Crystal	Case	Functional	Remark	Result
pristine Cu(111)	ordered monolayer of C6H6O (R-OH → RO* + ½ H2, R = phenyl), 5.21 molecules per nm², 2 per cell	rev-vdW-DF2	not checked against measurements	ΔE_rxn per molecule (vs uncoated surface + gas, negative if favourable) -0.38 eV; monolayer formation energy per unit area from the uncoated surface and the gas (negative if favourable) -2.0 eV/nm²; work function Φ of the uncoated substrate 5.08 eV
clean anatase TiO₂(101) surface	ordered monolayer of the sulfonic acid C12H26O3S (R-SO3H → RSO3* + H*, R = dodecyl, H* on a surface anion), 5.17 molecules per nm², 2 per cell	rev-vdW-DF2	not checked against measurements	ΔE_rxn per molecule (vs uncoated surface + gas, negative if favourable) -2.37 eV; monolayer formation energy per unit area from the uncoated surface and the gas (negative if favourable) -12.2 eV/nm²